Calculated properties

Within r2SCAN+U, Cr2SnTeO8 (#65) is found to have a mean phonon frequency (Cr) of 313 cm-1, a mean phonon frequency (Sn) of 214 cm-1, a mean phonon frequency (Te) of 262 cm-1 and a mean phonon frequency (O) of 488 cm-1.